Simulation summary

Within HSE06 hybrid DFT, the Sc-Sc pair (Sc_Hf–Sc_Hf) in baddeleyite-type HfO2 (remark: the host may rearrange around Sc_Hf–Sc_Hf(+1); the host may rearrange around Sc_Hf(+1)) is found to have an association energy (> 0 is attractive) for Sc_Hf^{×} + Sc_Hf^{•} → (Sc_Hf-Sc_Hf)^{•} of 1.41 eV.